Simulation summary

Crystal  Symmetry  System  Theory  Remark  Result
Ni7GaAs2  I4/mmm  (100) surface, 7.2 Å film  r2SCAN meta-GGA  doubtful: the cells may differ in a second way, such as a distortion that only some of them made, so their differences needn't come from the stated change  N(E) within ~0.2 eV of EF 0.859 states/eV per atom
platinum monoboride (PtB)  I4/mmm  (100) facet, 3.8 Å thick layer  HSE06 hybrid DFT  doubtful  N(E) within ~0.2 eV of EF 0.328 states/eV per atom
rock-salt yttrium antimonide  -  -  r2SCAN-L  -  N(E) within ~0.2 eV of EF 0.117 states/eV per atom
Sr₂Pd₂Bi₃  -  (100) thin film, thickness t ≈ 11 Å (ordered-cell indices), As substitution at the outermost Bi sites  DFT-LDA  doubtful  N(E) within ~0.2 eV of EF 0.277 states/eV per atom
NbPt₃  -  (100) thin film, thickness ≈ 9 Å  WC  -  N(E) within ~0.2 eV of EF 0.644 states/eV per atom
BaIr2Sn2  -  (010) film, about 12 Å thick (on the ordered crystal's own axes), with Pb for the outermost Sn  r2SCAN meta-GGA  -  N(E) within ~0.2 eV of EF 0.533 states/eV per atom
HfAuAl  P6̄2m  -  HSE06 hybrid DFT  -  N(E) within ~0.2 eV of EF 0.239 states/eV per atom
Cu₃Zn  Pm3̄m  -  HSE06 hybrid DFT  -  N(E) within ~0.2 eV of EF 0.217 states/eV per atom; average vF 14.38 10⁵ m/s
Ti₃In(100) surface  Pmmn  11.8 Å thick layer  r2SCAN+rVV10  -  N(E) within ~0.2 eV of EF 1.085 states/eV per atom
praseodymium tetraboride (PrB₄)  P4/mbm  (100) facet, 7.1 Å thick layer  DFT (PBEsol)  -  N(E) within ~0.2 eV of EF 1.439 states/eV per atom; spin polarization near EF 77.69 %; maximum atom-resolved spin moment 1.965 μ_B
Fr₃As  P6₃/mmc  -  v2-sregTM  -  N(E) within ~0.2 eV of EF 0.687 states/eV per atom
V₇Pt(100) surface  I4/mmm  10.5 Å thick layer  TASK  -  N(E) within ~0.2 eV of EF 0.854 states/eV per atom